- AlI3 adsorbed on Al/Ir-terminated IrAl(110): RPBE//rev-vdW-DF2 (remark: the same calculation in rev-vdW-DF2 missed its lab check) E_ads (negative if bound) -1.97 eV, formation energy (reference species: Al(s), HI(g), H2(g)) -4.64 eV
- sinoite (N2OSi2), Au_i, growth conditions chosen to minimise the dopant's formation energy, Au chemical potential 0 eV referenced to the element: r2SCAN with HSE06 band edges (remark: a lower state may be missing; an unsure finite-size correction; not checked against measurements) ΔEf(q = +2) with the Fermi energy at the VBM 0.72 eV
- amorphous mixed oxide of indium, gallium and zinc in the atomic proportions 1:4:1, O atom (bonded to 1 In and 2 Ga; 3.47 Å from the defect) at an O vacancy holding two H (charge 0; as two H on metals; the missing O was bonded to 1 In and 2 Ga; nearest metals Ga at 2.1 Å, Ga at 2.4 Å, In at 2.5 Å, Ga at 2.9 Å and Ga at 3.3 Å): r2SCAN meta-GGA (remark: not checked against measurements; a learned potential made the glass; with the core hole its sign may differ) initial-state ΔBE(O 1s) vs. the O mean in the defect-free film 0.14 eV, initial-state oxygen 1s core-electron binding energy minus that of the same atom without the defect 0.00 eV
- gaseous Ru(SiH3)2(dmbd)(CO)2, dmbd: 2,3-dimethylbutadiene: ωB97X-D3(BJ) molecular dipole moment 4.96 D
- clean NiAl(110), O atom (bonded to C; O-C 1.16 Å; one of 2 alike) of intact adsorbed Ni(CO)4, adsorbate coverage of 1.08 per nm²: r2SCAN ΔSCF on r2SCAN+rVV10 geometries (remark: its lab check passed, but had no case like this; partly dissociated, with a bond stretched by over 18%; at best metastable, as a reacted form is lower) binding energy of the O 1s photoemission line (zero at the Fermi level, calibrated using one measured line) 531.70 eV
- free-standing (001) slab of tetragonal (P42/nmc) ZrO2 with 6 cation layers, indexed with a = 3.6 Å, b = 3.6 Å, c = 5.2 Å, clean slab biaxially strained by +1.5%: r2SCAN+rVV10 (remark: not checked against measurements) longitudinal in-plane stress along the cell's 5.16 Å side in an equally strained bulk crystal (tension taken as positive) 8.38 GPa, bulk stress σyy at the same strain (y in-plane and perpendicular to the 5.16 Å cell edge, tension positive) 8.38 GPa, absolute value of the bulk shear stress τxy at the film's strain (x along the 5.16 Å lattice vector, z along the film normal) 0.02 GPa
- short-circuited capacitor of tetragonal P4mm BaTiO3(001) with TiN(001) electrodes, 16 cation planes thick, ending in TiO2 below and BaO above, rock-salt TiN strained to fit the film, abrupt single-domain model, polarized toward the top interface, planes counted from the interface that the polarization points away from: r2SCAN+rVV10 (remark: not checked against measurements; the electrode is strained by up to 6.1%) mean net Bader charge on the cations of cation layer 13 2.29 e, mean net Bader charge on the cations of cation layer 14 1.56 e, mean net Bader charge on the cations of cation layer 15 2.26 e, mean net Bader charge on the cations of cation layer 16 1.53 e
- B4C (Cm), interstitial Mo, with the pure elements as reservoirs: HSE06 hybrid DFT (remark: a lower state may be missing; a hybrid suits this metal reservoir poorly; not checked against measurements) ΔEf(q = -2) with the Fermi energy at the VBM 12.46 eV
- GaInO4Zn (No. 10), O_i–Sn_In complex, Ga and Zn ordered in rows, charge +1, on the In site with 6 O at 2.15 to 2.21 Å and the O site with 1 Ga at 1.94 Å and 3 In at 2.21 to 2.23 Å, atom: O with 1 O at 1.45 Å, 1 Ga at 1.91 Å and 1 In at 2.18 Å, part of the defect: r2SCAN meta-GGA O Bader charge q (ground state) -0.68 e
- Ir (No. 225), zinc replacing iridium at the intrinsic stacking fault on the (111) plane: r2SCAN meta-GGA (remark: this method missed its lab check) Δγ per 1% of sites (dilute random solution estimate) -20.1 mJ/m²
- splitting of Nb(CH3)2* into Nb(CH3)* and CH3* on the NbSi2(10-12) surface with silicon as the outermost layer: rev-vdW-DF2 (remark: this method missed its lab check; a bond is so stretched that an adsorbate may be little more than its pieces) activation barrier relative to the adsorbed reactant 0.12 eV
- zinc-blende GeSi, V_Si–B_Ge complex, an ordered alloy, charge 0, spin 1/2, about Cs symmetry, nucleus: Si with 4 Ge at 2.40 to 2.41 Å, 6.06 Å from the atom with the most spin: PBEsol on HSE06 geometries local spin population from Voronoi analysis 0.014 electrons
- a-Al2O3 slab with 7.2 surface OH per nm², inhibitor layer of 1,2,4-triazole (bound by triazole + OH* → C2H2N3* + H2O), 1.11 nm² supercell: optB88-vdW//r2SCAN+rVV10 (remark: r2SCAN+rVV10 missed its lab check on layers' densities and losses; another form might fill its gaps; one patch of a glass that a learned potential made; sensitive to the site; some protons have moved; the slab has a lower form) ΔE per molecule added, θ = 1.8 → 2.7 nm⁻² -0.42 eV, ΔE per molecule added, θ = 2.7 → 3.6 nm⁻² 0.06 eV
- Pt (No. 225), under (111)[11-2] shear, all other stress components relaxed: DFT (PBEsol) (remark: sensitive to the electronic smearing) true shear stress τ at γ = 1.4% 0.74 GPa, true shear stress τ at γ = 3.5% 1.50 GPa, true shear stress τ at γ = 4.4% 1.68 GPa, true shear stress τ at γ = 5.2% 1.76 GPa, true shear stress τ at γ = 5.8% 1.78 GPa, true shear stress τ at γ = 7% 1.71 GPa
- bare TiN(100), reaction SiMe2(NMe2)2 → C6H17N2Si* + H* (by C-H scission, with the H going to the surface's N; SiMe2(NMe2)2 = bis(dimethylamino)dimethylsilane), 1.16 nm² cell: optB88-vdW//r2SCAN+rVV10 (remark: not checked against measurements) final-state energy with products adsorbed, relative to reactants at infinite separation -0.12 eV
- hydroxylated monoclinic HfO2(-111) surface (2.3 terminal OH/nm², 2.3 bridging OH/nm²), Si atom (in C3H9Si; bonded to 3 C, and to O of the surface) of reacted SiMe3Cl (split into C3H9Si (on O) and Cl (on Hf)), adsorbate coverage of 0.76 per nm²: r2SCAN ΔSCF on r2SCAN+rVV10 geometries (remark: not checked against measurements; other products may be lower) Si 2p3/2 core-level shift with respect to Si bound to 3 C and Cl in gaseous trimethylchlorosilane -0.65 eV, initial-state part of the Si 2p3/2 shift (relative to Si bonded to 3 C and Cl in gaseous SiMe3Cl) 0.19 eV, final-state (screening) part of the Si 2p3/2 shift (relative to Si bonded to 3 C and Cl in gaseous SiMe3Cl) -0.84 eV
- monoanion [MoO2(O2)(OH)]⁻ in water solution, roughly trigonal bipyramidal, singlet, ligand bound by 2 O; ligand, in any protonation state: peroxide: B3LYP-D4/C-PCM with no outer waters distance from the molybdenum center to the ligand's closest coordinating oxygen 1.931 Å, longest bond length from Mo to the ligand's O 1.986 Å, Mo–O(oxo) bond distance 1.722 Å, d(Mo–OH) 1.924 Å
- the aqueous equilibrium [Ti(OH)4(H2O)2] + H2NSO3⁻ + H⁺ ⇌ [Ti(H2NSO3)(OH)3(H2O)2] + H2O, ligand, in any protonation state: sulfamate: ωB97M-V/SMD//B3LYP-D4 with no outer waters and a literature proton hydration energy (remark: not checked against measurements, and ωB97M-V/SMD's mean absolute error on binding constants is 8.1 log units) decimal logarithm of the equilibrium constant K at 25 °C 1.6, standard Gibbs free energy of reaction at 25 °C -9.2 kJ/mol
- 4H-CSi (No. 186), N_i–H_i complex, 4H polytype, charge +1, spin 1/2, about Cs symmetry, nucleus: N with 1 C at 1.35 Å and 2 Si at 1.75 to 1.77 Å, part of the defect and with the most spin: r2SCAN on HSE06 geometries (remark: in a test radical the isotropic part was over 25% off the all-electron value) a_iso(¹⁴N) 27.9 MHz, b(¹⁴N) in A∥ = a + 2b 23.6 MHz
- CHNH* on Mo(111): rev-vdW-DF2 d(C_ads–Mo_surf), shortest 2.17 Å, d(H_ads–Mo_surf), shortest 2.17 Å, d(N_ads–Mo_surf), shortest 2.25 Å, intramolecular C–H bond length of the adsorbed species 1.14 Å, intramolecular C–N bond length of the adsorbed species 1.46 Å, intramolecular N–H bond length of the adsorbed species 1.03 Å
- pristine C54-TiSi2(001), reaction SiMe2(NMe2)2 → C6H17N2Si* + H* (by C-H scission; SiMe2(NMe2)2 = bis(dimethylamino)dimethylsilane), 1.57 nm² supercell: r2SCAN+rVV10 (remark: this method missed its lab check on barriers; the slab has a lower form) activation energy from the adsorbed state 0.91 eV, apparent activation energy relative to the separated reactants -0.37 eV
- vacancy-compensated Gd-doped Pca2₁ Hf0.5Zr0.5O2, Gd on 6.25% of cation sites and vacancies on 1.56% of O sites, uniform switching with polar-spacer interchange, (001) film, ε_biax = +1%, one quasirandom Hf15Zr15Gd2O63 cell: r2SCAN+rVV10 (remark: this method missed its lab check; real films switch at far lower fields) intrinsic switching field from the maximum slope of the energy path, forward 14.5 MV/cm, intrinsic coercive field from the maximum slope of the switching path, backward 18.9 MV/cm
- K–Ni pair (neutral atoms, isolated), spin treatment: unrestricted, state: lowest found: scalar-relativistic r2SCAN N↑ − N↓ at 0.2 Å separation 3, N↑ − N↓ at 0.25 Å separation 1, N↑ − N↓ at 0.3 Å separation 1, N↑ − N↓ at 0.35 Å separation 1, N↑ − N↓ at 0.4 Å separation 1, N↑ − N↓ at 0.45 Å separation 3
- orthorhombic Pca2_1 Hf0.5Zr0.5O2 doped with Ge on 3.12% of the cation sites, with uncompensated vacancies on 3.12% of the O sites, zero stress, single Zr16Hf15GeO62 SQS, single domain, axis 1 ∥ long axis, axis 3 ∥ P (fluorite reference): DFT (PBEsol) (remark: not checked against measurements) piezo coefficient d33 -2.5 pm/V, piezo coefficient d31 -2.3 pm/V, piezo coefficient d32 -3.3 pm/V, piezo coefficient d15 -2.8 pm/V, piezo coefficient d24 8.8 pm/V, thin-film piezoelectric coefficient d33,f along c, substrate-clamped -4.36 pm/V
- iPrOH adsorbed on bare NiSi(010), in the setting Pnma, whose b is the shortest axis, coverage 0.89 per nm², intact: r2SCAN+rVV10 (remark: not checked against measurements; the thin slab distorts; the surface is metastable, as it has a lower form) adsorption energy E_ads (negative = exothermic) -1.28 eV
- amorphous mixed oxide of indium, gallium and zinc in the atomic proportions 1:1:4, Zn atom (bonded to 4 O; 3.84 Å from the defect) at an O vacancy holding two H (charge 0; as two H on metals; the missing O was bonded to 1 Ga and 2 Zn; nearest metals Zn at 1.8 Å, Zn at 1.9 Å, Ga at 2.4 Å, Zn at 3.3 Å and Ga at 3.3 Å): r2SCAN meta-GGA (remark: not checked against measurements; a learned potential made the glass; with the core hole its sign may differ) initial-state ΔBE(Zn 1s) vs. the Zn mean in the defect-free film 0.26 eV, initial-state zinc 1s core-electron binding energy minus that of the same atom without the defect -0.06 eV
- monoclinic P21/c ZrO2 co-doped with Al (12.5%) and Ta (12.5%) on the cation sublattice, zero pressure, one Zr24Al4Ta4O64 SQS: HSE06 hybrid DFT (remark: not checked against measurements) average high-frequency dielectric constant ε∞ 4.46
- gas-phase dissociative ionization e⁻ + HfCl2(OiPr) → HfCl2 + OiPr⁺ (rearranged) + 2 e⁻: ωB97M-V//ωB97X-D3(BJ) (remark: not checked against measurements) thermochemical threshold at 0 K 10.75 eV
- amorphous In-Ga oxide (In:Ga = 1:5), Ga atom (neighbours O at 1.86, 1.86, 1.89 and 1.89 Å; H at 2.07 Å; nearest metal In at 2.98 Å; 2.07 Å from the defect) at interstitial H (charge 0; as H on metal; nearest metals Ga at 2.1 Å, Ga at 2.1 Å, Ga at 2.6 Å, Ga at 3.0 Å and Ga at 3.1 Å): LAK on r2SCAN geometries (remark: a learned potential made the glass; the isotropic part lacks core polarization; this form is never the stable one in HSE06) ⁶⁹Ga Fermi-contact hyperfine constant -134 MHz, smallest-magnitude principal value of the ⁶⁹Ga hyperfine tensor -124 MHz, intermediate-magnitude principal component of the gallium-69 hyperfine interaction -138 MHz, ⁶⁹Ga hyperfine principal value (largest in magnitude) -141 MHz
- diamond cubic Si (No. 227), Sc_i, charge +2, spin 1/2, about C3v symmetry, nucleus: Si with 4 Si at 2.36 Å, 4.53 Å from the atom with the most spin, mean of 3 alike: HSE06 hybrid DFT (remark: the isotropic part lacks core polarization) weakest principal silicon-29 hyperfine coupling -18.1 MHz, intermediate-magnitude principal value of the ²⁹Si hyperfine tensor -18.2 MHz, ²⁹Si principal hyperfine coupling constant of largest magnitude -19.5 MHz
- GeSc (No. 63), r²SCAN meta-GGA geometry, axes labelled b, a, c from longest to shortest: r2SCAN meta-GGA ballistic conductance per unit area across the (111) plane 0.563 ×10¹⁵ S/m²
- gaseous Zr2(thd)2(OiPr)6 in the saturated vapor over solid Zr2(thd)2(OiPr)6, molecular crystal, space group P-1, 1 formula unit per primitive cell, an ordered model of a disordered crystal: PBE0-D4//rev-vdW-DF2 (remark: the same calculation in rev-vdW-DF2 missed its lab check on differences between like compounds; melting and decomposition are ignored; this method overstates metal-organics' vapor pressures, on average over tenfold; a very soft mode may overstate the entropy and pressure) gas-phase mole fraction at the 1 Torr saturation temperature 0.44